{"compound": "sphalerite-type cadmium telluride", "system": "Cd-site Ru (Ru(Cd)), μi = μi(pure element) for every species", "method": "r2SCAN+rVV10 with HSE06 band edges", "remark": "not checked against measurements", "formation energy ΔEf with the Fermi level at the center of the bandgap [eV]": 3.12, "equilibrium charge state for a mid-gap Fermi level [e]": 0.00}
{"compound": "AlIn3As4", "space_group": "P-43m, No. 215", "system": "As-site Bi (Bi(As)), ordered compound, μi set to the pure elements", "method": "rev-vdW-DF2 with HSE06 band edges", "remark": "not checked against measurements", "formation energy ΔEf with the Fermi level at the center of the bandgap [eV]": 1.16, "equilibrium charge state for a mid-gap Fermi level [e]": 0.00}
{"compound": "Al8SbAs7", "space_group": "F-43m, No. 216", "system": "Sb-site Sn (Sn(Sb)), ordered compound, μi set to the pure elements", "method": "DFT-HSE06", "remark": "a lower state may be missing; not checked against measurements", "formation energy ΔEf with the Fermi level at the center of the bandgap [eV]": 1.80, "equilibrium charge state for a mid-gap Fermi level [e]": -1, "defect formation energy ΔHD,q (q = +1, EF = EV) [eV]": 1.87, "defect formation energy ΔHD,q (q = 0, EF = EV) [eV]": 1.90, "defect formation energy ΔHD,q (q = -1, EF = EV) [eV]": 2.64}
{"compound": "Aurivillius-phase strontium bismuth tantalate", "space_group": "Cmc21, No. 36", "system": "Sr-site B (B(Sr)), μi = μi(pure element) for every species", "method": "r2SCAN with HSE06 band edges", "remark": "not checked against measurements", "formation energy ΔEf with the Fermi level at the center of the bandgap [eV]": 2.80, "equilibrium charge state for a mid-gap Fermi level [e]": 1}